With r²SCAN, we obtain for Li3NdSb2 (space group P-3m1) a ρ of 5.05 g/cm3, a decomposition energy ΔEd (compound minus competing phases) of -21 meV/atom and an electronic DOS g(EF) of 0.01 per eV per atom.
With r2SCAN+rVV10, we obtain for orthorhombic Cs2CaSiTe4 (space group Fddd) a computed Eg^dir of 1.81 eV.
Calculations on yavapaiite-type BaGe(PO4)2 with r²SCAN yield a ρ of 4.24 g/cm3, a decomposition energy ΔEd (compound minus competing phases) of -39 meV/atom and a cohesion energy of 5.51 eV per atom.
Calculations on orthorhombic Ac2ZnO4 (space group Cmce) with r²SCAN yield a VB1–VB2 splitting at the VBM of 1.60 eV, a smallest vertical gap to the next band up among states near the conduction band edge of 1.09 eV and a smallest separation ΔE_min to the next band for near-edge hole states of 1.51 eV.